Relaxed structures from a DFT study of N on O's site near the interface of SiO2 on the polar faces of 4H-SiC

They can include metastable forms and reference structures, such as a clean host or a free molecule. Learned potentials proposed many of the starting structures, and made any amorphous part.

A periodic cell (C91H8NO62Si120, net moment 1 μB), relaxed in HSE06:
282
Lattice="11.0972 0 0 -0.4268 11.089 0 -0.8096 0.6209 25.9901" pbc="T T T"
C 4.057 4.637 0.514
C 3.165 7.627 0.638
C 7.962 1.05 0.743
C 4.933 1.637 0.659
C 0.967 5.303 0.733
C 6.153 6.866 0.713
C 8.271 9.034 0.714
C 10.849 0.116 0.781
C 1.885 2.384 0.773
C 10.012 3.055 0.804
C 7.03 3.893 0.789
C 9.182 6.071 0.815
C 0.18 8.293 0.816
C 5.303 9.82 0.792
C 2.316 10.564 0.772
Si 3.626 2.9 1.244
Si 2.749 5.854 1.181
Si 5.733 5.132 1.303
Si 4.873 8.089 1.341
Si 7.032 10.33 1.282
Si 1.458 0.664 1.393
Si 6.595 2.179 1.362
Si 0.605 3.582 1.397
Si 8.735 4.323 1.401
Si -0.228 6.587 1.446
Si 7.851 7.324 1.358
Si 1.893 8.821 1.354
Si 9.979 9.502 1.389
Si 4.032 11.046 1.372
Si 9.631 1.368 1.511
C 2.748 5.845 3.131
C 6.592 2.154 3.245
C 3.619 2.901 3.169
C 5.725 5.114 3.201
C 7.874 7.321 3.24
C 4.875 8.075 3.223
C 1.903 8.807 3.24
C 7.032 10.315 3.198
C 4.033 11.039 3.249
C 1.467 0.67 3.27
C 9.6 1.39 3.343
C 0.618 3.611 3.272
C 8.733 4.36 3.271
C -0.223 6.574 3.297
C 9.997 9.523 3.268
Si 5.308 3.39 3.848
Si 2.34 4.128 3.827
Si 4.446 6.343 3.828
Si 6.589 8.574 3.839
Si 6.169 0.431 3.867
Si 3.183 1.181 3.862
Si 0.209 1.898 3.928
Si 8.296 2.635 3.896
Si 10.443 4.846 3.898
Si 7.435 5.597 3.859
Si 1.496 7.074 3.856
Si 9.579 7.806 3.893
Si 3.605 9.309 3.87
Si 0.617 10.028 3.886
Si 8.724 10.752 3.905
C 5.311 3.383 5.746
C 2.342 4.128 5.736
C 7.44 5.598 5.748
C 4.452 6.345 5.729
C 1.493 7.075 5.749
C 6.588 8.567 5.737
C 6.168 0.419 5.756
C 3.183 1.175 5.762
C 0.2 1.899 5.799
C 8.295 2.634 5.774
C 10.442 4.851 5.774
C 9.583 7.809 5.773
C 3.606 9.306 5.762
C 0.62 10.031 5.778
C 8.722 10.756 5.783
Si 1.48 0.67 6.405
Si 9.577 1.397 6.387
Si 6.584 2.14 6.378
Si 3.611 2.895 6.388
Si 0.639 3.631 6.382
Si 8.726 4.363 6.374
Si 5.727 5.114 6.361
Si 2.761 5.846 6.384
Si -0.217 6.58 6.372
Si 7.862 7.329 6.363
Si 4.883 8.069 6.371
Si 1.906 8.8 6.39
Si 10.009 9.533 6.4
Si 7.013 10.279 6.397
Si 4.035 11.028 6.391
C 8.73 4.36 8.249
C 5.724 5.115 8.242
C -0.212 6.585 8.246
C 7.86 7.335 8.236
C 1.478 0.673 8.292
C 9.576 1.393 8.257
C 6.58 2.129 8.258
C 3.612 2.889 8.284
C 0.644 3.631 8.258
C 2.758 5.845 8.28
C 4.885 8.067 8.264
C 1.906 8.799 8.279
C 10.011 9.538 8.282
C 7.013 10.282 8.286
C 4.033 11.024 8.286
Si 10.04 3.108 8.848
Si 6.99 3.862 8.833
Si 9.162 6.118 8.824
Si 7.873 0.921 8.913
Si 4.881 1.656 8.937
Si 1.909 2.404 8.924
Si 4.033 4.612 8.917
Si 1.052 5.349 8.911
Si 6.163 6.835 8.888
Si 3.188 7.569 8.916
Si 0.197 8.303 8.901
Si 8.296 9.048 8.9
Si 5.307 9.786 8.92
Si 2.33 10.525 8.913
Si -0.666 11.269 8.907
C 10.052 3.095 10.707
C 6.982 3.852 10.681
C 9.162 6.123 10.67
C 7.877 0.925 10.82
C 1.906 2.412 10.827
C 4.037 4.612 10.821
C 1.051 5.345 10.818
C 6.164 6.833 10.783
C 3.192 7.57 10.819
C 0.193 8.297 10.79
C 8.296 9.045 10.792
C 5.307 9.787 10.822
C 2.323 10.526 10.799
C -0.671 11.276 10.797
C 4.878 1.655 10.861
Si 8.732 4.356 11.089
Si 1.469 0.678 11.404
Si 6.604 2.168 11.443
Si 5.771 5.095 11.386
Si -0.258 6.563 11.396
Si 7.882 7.3 11.386
Si 1.896 8.801 11.418
Si 10.013 9.544 11.393
Si 7.021 10.28 11.428
Si 9.585 1.427 11.452
Si 3.599 2.905 11.497
Si 0.602 3.623 11.456
Si 2.764 5.846 11.453
Si 4.899 8.063 11.464
Si 4.017 11.003 11.468
C 8.739 4.338 12.811
C 1.471 0.679 13.26
C 5.817 5.081 13.264
C -0.285 6.531 13.296
C 7.901 7.268 13.279
C 1.878 8.797 13.29
C 10.016 9.557 13.262
C 7.029 10.27 13.311
C 9.58 1.451 13.429
C 6.62 2.179 13.369
C 0.562 3.627 13.407
C 2.784 5.86 13.355
C 4.918 8.056 13.405
C 4.003 10.984 13.385
C 3.579 2.924 13.456
Si 10.192 4.792 13.841
Si 7.637 5.435 13.787
Si 9.596 7.813 13.844
Si 6.17 0.419 13.936
Si 8.353 2.881 13.868
Si 4.555 6.297 13.921
Si 1.422 7.073 13.894
Si 0.617 10.046 13.88
Si 8.729 10.772 13.927
Si 3.154 1.151 13.952
Si 0.222 1.874 13.991
Si 5.348 3.412 13.952
Si 2.244 4.2 14.04
Si 6.661 8.524 13.959
Si 3.556 9.218 14.038
C 8.717 4.405 15.128
H 1.265 7.139 15.342
O 4.794 6.15 15.549
O 9.544 7.944 15.474
O 0.667 10.216 15.524
O 2.954 1.026 15.583
O 5.51 3.617 15.583
O 6.994 8.544 15.586
O 3.305 8.925 15.646
O 8.72 10.505 15.558
N 5.586 11.322 15.61
O 0.43 1.658 15.65
O 1.987 4.492 15.655
Si 8.482 8.991 16.124
Si 1.53 0.543 16.214
H 8.699 4.445 16.213
Si 5.181 4.898 16.514
H 10.388 1.76 17.083
Si 2.4 5.134 17.094
O 2.458 6.748 17.1
Si 3.081 8.25 17.115
Si 6.206 0.72 17.218
O 7.431 1.766 17.345
O 3.874 4.553 17.397
O 6.261 5.255 17.654
O 8.724 8.928 17.694
O 4.86 1.448 17.763
O 4.544 8.222 17.788
O 1.224 11.49 17.814
O 10.007 1.539 17.941
O 6.105 10.431 18.022
O 2.081 9.095 18.069
O 1.506 4.588 18.326
Si 8.602 2.154 18.389
O 8.714 3.776 18.507
O 8.935 6.472 18.718
Si 5.568 9.06 18.698
Si 8.374 7.977 18.946
Si 1.471 10.319 18.936
O 6.765 8.049 19.085
Si 4.531 2.205 19.162
Si 5.862 5.022 19.248
O 2.973 2.598 19.295
O 5.461 3.472 19.428
Si 8.681 5.064 19.489
O 0.058 10.02 19.648
Si 1.874 3.714 19.655
H 4.814 5.925 19.713
O 8.178 1.471 19.791
O 4.81 9.502 20.041
O 7.205 5.21 20.132
O 0.516 3.015 20.19
O 2.491 10.662 20.168
O 4.95 1.141 20.292
O 9.046 8.59 20.264
O 9.766 4.846 20.658
Si 4.037 10.749 20.692
Si 10.088 9.688 20.813
O 2.428 4.66 20.877
Si 8.673 1.163 21.288
Si -0.522 3.598 21.3
O 9.243 10.973 21.313
O 9.545 2.454 21.751
O 1.052 6.698 21.766
O -0.237 9.015 22.069
O 7.346 0.933 22.209
Si 1.652 5.247 22.179
O 4.505 10.686 22.242
O 0.411 4.219 22.491
Si 0.195 7.637 22.766
Si 5.621 11.533 23.073
O 9.973 6.795 23.225
O 2.533 5.5 23.512
O 5.228 1.58 23.847
O 1.146 7.923 24.05
O 8.832 4.465 24.129
O 4.114 3.704 24.243
O 9.758 2.037 24.344
O 5.072 5.999 24.326
O 3.931 8.189 24.288
O 6.672 8.254 24.303
O 6.164 10.659 24.306
O 2.629 1.585 24.384
O 2.377 10.12 24.352
O 8.709 10.383 24.36
O -0.002 11.255 24.354
Si 9.591 5.881 24.493
Si 3.676 5.179 24.617
Si 4.08 2.208 24.765
Si 5.314 7.52 24.837
Si 2.436 8.567 24.779
Si 7.312 9.68 24.851
Si 1.498 11.327 24.922
Si 9.631 11.634 24.91
Si 8.796 3.126 25.072
O -0.099 5.672 25.312
O 7.446 2.148 25.359
O 8.552 6.767 25.374
H 0.993 3.013 25.669
H 6.251 4.501 25.686
H -0.649 8.868 25.712
H 4.463 10.452 25.69

A periodic cell (C91H8NO62Si120, charge -1), relaxed in HSE06:
282
Lattice="11.0972 0 0 -0.4268 11.089 0 -0.8096 0.6209 25.9901" pbc="T T T"
C 4.058 4.633 0.512
C 3.166 7.622 0.636
C 7.964 1.046 0.739
C 4.933 1.633 0.656
C 0.968 5.298 0.731
C 6.154 6.861 0.71
C 8.272 9.028 0.712
C 10.85 0.11 0.779
C 1.886 2.379 0.77
C 10.014 3.05 0.803
C 7.031 3.888 0.786
C 9.183 6.066 0.813
C 0.181 8.287 0.813
C 5.303 9.815 0.79
C 2.317 10.559 0.77
Si 3.626 2.896 1.243
Si 2.75 5.85 1.181
Si 5.734 5.127 1.301
Si 4.874 8.084 1.34
Si 7.033 10.325 1.279
Si 1.458 0.659 1.392
Si 6.596 2.174 1.359
Si 0.606 3.577 1.396
Si 8.736 4.317 1.4
Si -0.227 6.582 1.445
Si 7.852 7.319 1.357
Si 1.893 8.816 1.353
Si 9.98 9.496 1.387
Si 4.034 11.042 1.37
Si 9.633 1.363 1.508
C 2.75 5.839 3.128
C 6.593 2.148 3.241
C 3.62 2.895 3.166
C 5.726 5.108 3.198
C 7.875 7.316 3.236
C 4.876 8.069 3.22
C 1.904 8.802 3.237
C 7.033 10.31 3.194
C 4.034 11.033 3.245
C 1.468 0.665 3.267
C 9.602 1.384 3.339
C 0.619 3.606 3.269
C 8.735 4.354 3.268
C -0.222 6.568 3.294
C 9.999 9.517 3.264
Si 5.309 3.384 3.847
Si 2.341 4.122 3.827
Si 4.447 6.338 3.827
Si 6.591 8.568 3.838
Si 6.17 0.426 3.866
Si 3.185 1.176 3.862
Si 0.21 1.892 3.927
Si 8.297 2.629 3.895
Si 10.445 4.84 3.897
Si 7.436 5.591 3.858
Si 1.497 7.068 3.856
Si 9.581 7.8 3.893
Si 3.606 9.304 3.869
Si 0.618 10.022 3.885
Si 8.725 10.747 3.904
C 5.312 3.376 5.741
C 2.344 4.121 5.732
C 7.441 5.591 5.743
C 4.452 6.339 5.725
C 1.494 7.068 5.745
C 6.59 8.561 5.732
C 6.17 0.412 5.751
C 3.184 1.169 5.758
C 0.201 1.893 5.794
C 8.296 2.627 5.769
C 10.443 4.844 5.769
C 9.584 7.802 5.769
C 3.607 9.3 5.757
C 0.622 10.025 5.773
C 8.724 10.749 5.778
Si 1.482 0.665 6.405
Si 9.578 1.391 6.387
Si 6.585 2.133 6.378
Si 3.613 2.889 6.389
Si 0.641 3.624 6.383
Si 8.727 4.356 6.374
Si 5.728 5.107 6.361
Si 2.763 5.839 6.385
Si -0.216 6.573 6.373
Si 7.864 7.322 6.363
Si 4.884 8.062 6.372
Si 1.908 8.793 6.39
Si 10.011 9.527 6.4
Si 7.015 10.273 6.397
Si 4.037 11.022 6.392
C 8.732 4.353 8.243
C 5.725 5.109 8.237
C -0.21 6.577 8.242
C 7.862 7.327 8.23
C 1.479 0.667 8.285
C 9.577 1.387 8.251
C 6.581 2.122 8.252
C 3.613 2.882 8.28
C 0.646 3.624 8.255
C 2.76 5.837 8.276
C 4.887 8.059 8.259
C 1.908 8.791 8.272
C 10.013 9.531 8.275
C 7.015 10.275 8.278
C 4.034 11.017 8.279
Si 10.041 3.101 8.849
Si 6.992 3.854 8.833
Si 9.163 6.111 8.824
Si 7.874 0.914 8.915
Si 4.882 1.648 8.94
Si 1.911 2.397 8.927
Si 4.035 4.604 8.92
Si 1.054 5.342 8.914
Si 6.164 6.827 8.889
Si 3.19 7.562 8.918
Si 0.199 8.296 8.901
Si 8.298 9.04 8.899
Si 5.309 9.779 8.921
Si 2.33 10.518 8.912
Si -0.664 11.262 8.908
C 10.054 3.087 10.703
C 6.983 3.844 10.674
C 9.164 6.115 10.665
C 7.878 0.917 10.811
C 1.909 2.405 10.825
C 4.039 4.604 10.818
C 1.054 5.337 10.816
C 6.166 6.825 10.779
C 3.194 7.563 10.816
C 0.195 8.288 10.783
C 8.299 9.037 10.78
C 5.308 9.778 10.811
C 2.322 10.517 10.785
C -0.669 11.269 10.791
C 4.878 1.646 10.853
Si 8.732 4.348 11.089
Si 1.472 0.668 11.407
Si 5.774 5.087 11.389
Si -0.257 6.555 11.397
Si 7.884 7.295 11.386
Si 1.897 8.796 11.418
Si 10.013 9.536 11.392
Si 7.022 10.272 11.434
Si 9.583 1.418 11.452
Si 6.605 2.157 11.451
Si 3.604 2.893 11.503
Si 0.604 3.615 11.459
Si 2.768 5.839 11.455
Si 4.903 8.059 11.467
Si 4.016 10.992 11.472
C 8.741 4.331 12.808
C 1.475 0.673 13.257
C 5.818 5.074 13.264
C -0.282 6.523 13.293
C 7.902 7.261 13.274
C 1.88 8.79 13.286
C 10.018 9.55 13.253
C 7.028 10.265 13.292
C 9.579 1.444 13.416
C 6.622 2.172 13.351
C 0.565 3.619 13.407
C 2.788 5.853 13.354
C 4.921 8.052 13.401
C 4.004 10.97 13.355
C 3.585 2.915 13.457
Si 10.191 4.782 13.84
Si 7.638 5.429 13.783
Si 9.596 7.808 13.841
Si 8.341 2.867 13.861
Si 4.562 6.295 13.922
Si 1.425 7.069 13.891
Si 0.618 10.04 13.875
Si 8.714 10.764 13.918
Si 6.159 0.408 14.015
Si 3.176 1.132 13.959
Si 0.219 1.862 13.984
Si 5.359 3.392 13.957
Si 2.251 4.19 14.041
Si 6.667 8.537 13.954
Si 3.565 9.23 14.029
C 8.716 4.396 15.122
H 1.266 7.131 15.339
O 9.547 7.934 15.47
O 0.665 10.209 15.519
O 8.759 10.494 15.543
O 2.928 1.036 15.582
O 0.403 1.647 15.643
O 5.519 3.631 15.58
O 4.798 6.155 15.55
O 7.007 8.533 15.579
O 3.296 8.918 15.632
N 5.585 11.426 15.606
O 1.993 4.497 15.656
Si 8.488 8.995 16.116
Si 1.515 0.543 16.207
H 8.696 4.435 16.207
Si 5.188 4.901 16.515
Si 6.184 0.751 17.142
H 10.319 1.724 17.069
Si 2.409 5.147 17.092
O 2.47 6.761 17.103
Si 3.091 8.268 17.11
O 7.367 1.86 17.402
O 3.879 4.562 17.399
O 6.263 5.257 17.662
O 8.741 8.936 17.686
O 4.845 1.458 17.817
O 4.549 8.258 17.786
O 1.2 11.495 17.811
O 9.963 1.542 17.946
O 6.107 10.489 18.044
O 2.08 9.106 18.065
O 1.512 4.607 18.328
Si 8.566 2.183 18.4
O 8.74 3.804 18.541
O 8.935 6.5 18.743
Si 5.575 9.12 18.682
Si 8.366 8.007 18.944
Si 1.477 10.332 18.93
O 6.761 8.087 19.078
Si 4.532 2.219 19.188
O 2.963 2.608 19.323
Si 5.852 5.044 19.255
O 5.429 3.511 19.479
Si 8.675 5.092 19.51
Si 1.872 3.73 19.655
H 4.817 5.973 19.7
O 0.069 10.027 19.66
O 8.177 1.507 19.822
O 4.81 9.525 20.042
O 7.194 5.238 20.143
O 0.502 3.054 20.193
O 2.495 10.68 20.164
O 9.034 8.627 20.267
O 4.932 1.184 20.364
O 9.748 4.882 20.698
Si 4.041 10.77 20.692
Si 10.088 9.71 20.813
O 2.424 4.681 20.881
Si 8.681 1.186 21.301
Si -0.531 3.627 21.309
O 9.261 11.002 21.329
O 9.55 2.477 21.778
O 1.052 6.716 21.771
O -0.249 9.027 22.076
O 7.361 0.938 22.235
Si 1.651 5.263 22.179
O 4.511 10.675 22.251
O 0.411 4.24 22.503
Si 0.188 7.651 22.765
Si 5.623 11.531 23.07
O 9.97 6.802 23.228
O 2.534 5.515 23.515
O 5.23 1.578 23.852
O 8.834 4.463 24.13
O 1.136 7.932 24.055
O 4.103 3.702 24.239
O 5.076 5.993 24.327
O 3.928 8.179 24.287
O 6.671 8.251 24.301
O 6.162 10.659 24.313
O 2.627 1.581 24.383
O 9.766 2.034 24.35
O 2.384 10.117 24.355
O 8.709 10.379 24.361
O -0.001 11.246 24.355
Si 9.593 5.88 24.489
Si 3.675 5.179 24.615
Si 4.079 2.205 24.761
Si 5.314 7.516 24.834
Si 2.435 8.563 24.778
Si 7.31 9.679 24.848
Si 1.499 11.322 24.92
Si 9.632 11.628 24.909
Si 8.8 3.123 25.07
O -0.098 5.669 25.311
O 7.45 2.146 25.356
O 8.552 6.762 25.372
H 0.994 3.008 25.666
H 6.252 4.497 25.682
H -0.648 8.863 25.71
H 4.464 10.447 25.688

A periodic cell (C91H8NO62Si120, charge +2, net moment 1 μB), relaxed in HSE06:
282
Lattice="11.0972 0 0 -0.4268 11.089 0 -0.8096 0.6209 25.9901" pbc="T T T"
C 4.058 4.603 0.515
C 3.167 7.592 0.639
C 7.962 1.013 0.74
C 4.929 1.603 0.657
C 0.968 5.268 0.734
C 6.153 6.83 0.715
C 8.268 8.999 0.708
C 10.849 0.079 0.778
C 1.884 2.347 0.773
C 10.012 3.017 0.803
C 7.03 3.856 0.792
C 9.181 6.033 0.82
C 0.179 8.255 0.818
C 5.304 9.784 0.791
C 2.315 10.525 0.772
Si 3.624 2.866 1.237
Si 2.75 5.819 1.174
Si 5.733 5.096 1.298
Si 4.874 8.052 1.336
Si 1.892 8.783 1.35
Si 7.032 10.293 1.275
Si 1.457 0.626 1.386
Si 6.593 2.141 1.353
Si 0.604 3.545 1.39
Si 8.735 4.284 1.397
Si -0.229 6.55 1.445
Si 7.851 7.288 1.352
Si 9.977 9.465 1.38
Si 4.031 11.009 1.364
Si 9.632 1.33 1.504
C 2.747 5.806 3.133
C 6.591 2.113 3.246
C 3.617 2.861 3.172
C 5.724 5.073 3.205
C 7.873 7.281 3.241
C 4.875 8.034 3.224
C 1.901 8.767 3.242
C 7.031 10.274 3.201
C 4.032 10.998 3.25
C 1.465 0.63 3.27
C 9.599 1.35 3.343
C 0.616 3.572 3.273
C 8.732 4.318 3.275
C -0.225 6.533 3.302
C 9.996 9.483 3.267
Si 5.306 3.349 3.839
Si 2.337 4.089 3.818
Si 4.444 6.303 3.819
Si 6.589 8.531 3.831
Si 6.168 0.39 3.856
Si 3.181 1.141 3.851
Si 0.209 1.858 3.918
Si 8.295 2.594 3.887
Si 10.443 4.805 3.891
Si 7.434 5.556 3.85
Si 1.494 7.033 3.851
Si 9.578 7.765 3.887
Si 3.603 9.267 3.86
Si 0.615 9.987 3.877
Si 8.724 10.711 3.895
C 2.338 4.085 5.738
C 4.448 6.301 5.73
C 6.587 8.519 5.739
C 6.166 0.374 5.761
C 3.179 1.132 5.763
C 0.199 1.857 5.799
C 8.292 2.589 5.779
C 5.309 3.338 5.752
C 10.441 4.807 5.776
C 7.438 5.553 5.75
C 1.489 7.03 5.754
C 9.58 7.765 5.778
C 3.604 9.259 5.762
C 0.618 9.988 5.779
C 8.721 10.713 5.783
Si 5.723 5.073 6.346
Si 1.477 0.627 6.395
Si 9.581 1.353 6.37
Si 6.581 2.095 6.36
Si 3.603 2.854 6.37
Si 0.637 3.587 6.376
Si 8.727 4.321 6.359
Si 2.759 5.802 6.377
Si -0.221 6.536 6.367
Si 7.862 7.282 6.357
Si 4.881 8.022 6.36
Si 1.903 8.754 6.38
Si 10.008 9.489 6.39
Si 7.013 10.229 6.376
Si 4.029 10.98 6.369
C 8.733 4.314 8.25
C 5.718 5.072 8.243
C 7.859 7.28 8.246
C 1.474 0.63 8.297
C 9.583 1.351 8.255
C 6.578 2.083 8.285
C 3.601 2.849 8.284
C 0.64 3.585 8.267
C 2.757 5.796 8.285
C -0.218 6.535 8.254
C 4.883 8.016 8.267
C 1.902 8.75 8.278
C 10.009 9.494 8.283
C 7.011 10.224 8.28
C 4.024 10.968 8.279
Si 10.039 3.067 8.85
Si 6.999 3.847 8.792
Si 9.16 6.065 8.831
Si 7.898 0.848 8.856
Si 4.841 1.598 8.877
Si 1.901 2.359 8.926
Si 4.029 4.568 8.917
Si 1.051 5.304 8.908
Si 6.16 6.787 8.889
Si 3.182 7.521 8.91
Si 0.193 8.256 8.89
Si 8.3 8.99 8.889
Si 5.302 9.732 8.901
Si 2.316 10.473 8.902
Si -0.665 11.222 8.905
C 10.05 3.053 10.725
C 6.981 3.823 10.678
C 9.152 6.05 10.694
C 7.89 0.854 10.815
C 1.913 2.369 10.845
C 4.038 4.563 10.84
C 1.051 5.3 10.822
C 6.16 6.77 10.801
C 3.186 7.522 10.822
C 0.183 8.249 10.782
C 8.296 8.984 10.787
C 5.302 9.732 10.811
C 2.311 10.477 10.795
C -0.681 11.238 10.807
C 4.847 1.594 10.863
Si 6.583 2.091 10.971
Si 8.736 4.292 11.138
Si 1.464 0.634 11.407
Si 5.754 5.043 11.424
Si -0.261 6.517 11.386
Si 7.878 7.24 11.39
Si 1.881 8.749 11.408
Si 10.011 9.498 11.386
Si 7.017 10.196 11.401
Si 3.999 10.924 11.447
Si 9.59 1.4 11.47
Si 3.596 2.874 11.526
Si 0.611 3.586 11.463
Si 2.758 5.803 11.458
Si 4.892 8.007 11.456
C 8.678 4.232 12.875
C 1.47 0.639 13.265
C 5.827 5.008 13.327
C -0.298 6.488 13.279
C 7.902 7.211 13.287
C 1.856 8.75 13.281
C 10.011 9.517 13.254
C 7.04 10.193 13.289
C 0.566 3.593 13.421
C 2.782 5.819 13.366
C 4.917 8.015 13.395
C 3.984 10.914 13.376
C 9.564 1.421 13.452
C 3.6 2.874 13.504
Si 10.201 4.766 13.85
Si 7.649 5.402 13.842
Si 9.595 7.775 13.842
Si 5.714 11.333 13.814
Si 4.538 6.278 13.946
Si 1.403 7.028 13.888
Si 0.606 10.008 13.892
Si 8.739 10.734 13.917
Si 3.145 1.101 13.977
Si 0.231 1.841 14.003
Si 6.669 8.45 13.966
Si 3.523 9.15 14.02
Si 8.428 2.872 14.09
Si 2.238 4.177 14.084
C 6.616 2.024 14.242
Si 5.283 3.449 14.168
C 8.813 4.45 15.203
N 6.285 1.123 15.301
H 1.224 7.108 15.328
O 9.548 7.92 15.465
O 0.641 10.197 15.532
O 8.719 10.504 15.536
O 2.966 0.954 15.601
O 0.451 1.653 15.65
O 4.774 6.276 15.572
O 7.013 8.539 15.585
O 3.283 8.978 15.631
O 2.011 4.496 15.691
O 5.363 3.777 15.759
Si 8.516 8.994 16.121
Si 1.519 0.518 16.236
H 8.848 4.548 16.284
Si 5.115 5.108 16.649
Si 6.265 1.04 17.096
Si 2.318 5.229 17.127
O 2.349 6.842 17.054
Si 3.016 8.317 17.112
H 10.482 1.95 17.17
O 7.544 1.949 17.368
O 3.813 4.792 17.531
O 5.968 10.549 17.451
O 6.229 5.464 17.743
O 8.847 9.016 17.668
O 1.622 0.438 17.831
O 4.94 1.673 17.756
O 4.488 8.298 17.76
O 10.083 1.695 18.007
O 2.03 9.156 18.065
O 1.393 4.685 18.325
Si 5.572 9.276 18.437
Si 8.68 2.295 18.474
O 8.731 3.912 18.605
O 8.917 6.607 18.775
Si 8.38 8.128 18.934
O 6.774 8.296 18.873
Si 1.455 10.37 18.972
Si 4.504 2.402 19.163
O 2.926 2.727 19.188
Si 5.852 5.218 19.352
O 5.409 3.676 19.47
Si 1.818 3.805 19.643
Si 8.69 5.212 19.578
O 0.061 10.078 19.709
O 8.209 1.52 19.808
H 4.835 6.146 19.836
O 4.972 9.91 19.765
O 2.526 10.711 20.149
O 0.476 3.1 20.201
O 7.21 5.363 20.213
O 4.856 1.367 20.332
O 8.961 8.763 20.278
Si 4.073 10.918 20.622
O 9.786 4.985 20.728
O 2.415 4.726 20.857
Si 10.073 9.771 20.87
Si 8.688 1.246 21.33
Si -0.53 3.697 21.339
O 9.297 11.091 21.384
O 9.504 2.578 21.766
O 1.055 6.746 21.776
O -0.287 9.026 22.098
O 4.571 10.707 22.142
O 7.356 0.995 22.226
Si 1.667 5.301 22.186
O 0.435 4.269 22.521
Si 0.173 7.652 22.785
Si 5.638 11.534 23.061
O 9.965 6.784 23.236
O 2.564 5.535 23.507
O 5.21 1.539 23.853
O 8.842 4.433 24.129
O 1.122 7.93 24.071
O 4.083 3.673 24.23
O 9.758 1.996 24.334
O 5.094 5.955 24.339
O 3.931 8.142 24.287
O 6.674 8.216 24.304
O 6.168 10.62 24.268
O 2.611 1.557 24.387
O 2.406 10.097 24.357
O 8.71 10.343 24.358
O 0 11.204 24.356
Si 9.593 5.853 24.494
Si 3.685 5.155 24.615
Si 4.063 2.179 24.76
Si 5.319 7.482 24.836
Si 2.441 8.54 24.779
Si 7.309 9.646 24.838
Si 1.499 11.289 24.918
Si 9.633 11.593 24.903
Si 8.8 3.09 25.064
O -0.096 5.642 25.314
O 7.449 2.109 25.357
O 8.55 6.729 25.381
H 0.994 2.975 25.669
H 6.252 4.466 25.687
H -0.648 8.827 25.714
H 4.466 10.417 25.688
